DFT results

Calculations on the band of the C-H stretch of CH3 bonded to N (mixed with the antisymmetric C-H stretch of CH3 bonded to C; the higher in wavenumber of 2 such; 2 modes per cell) at the reacting site after the step N-H* + Hf(NEtMe)4 → N-Hf(NEtMe)3* + HNEtMe on (101)-oriented alpha-cristobalite SiO2 with 4.9 surface NH2 sites per nm² (1.6 nm² supercell) with r²SCAN+rVV10 (remark: such values missed their lab check in r2SCAN+rVV10; one of several forms of this termination; the product may have lower forms) yield a lowest harmonic normal-mode frequency within the band of 3066 cm⁻¹, a harmonic vibrational frequency of the band's highest mode of 3088 cm⁻¹, a band position in the harmonic approximation with the electric vector perpendicular to the surface of 3072 cm⁻¹ and a harmonic frequency for in-plane polarization of 3086 cm⁻¹.

Calculations on GaN (wurtzite), Y content 33.3% of cation sites ((0001) epitaxial film, +1% biaxial strain, alloy modeled by one Ga32Y16N48 SQS) with r2SCAN (remark: not checked against measurements) yield a clamped static relative permittivity perpendicular to the c axis of 11.93 and a low-frequency dielectric constant for E ∥ c, clamped cell of 16.00.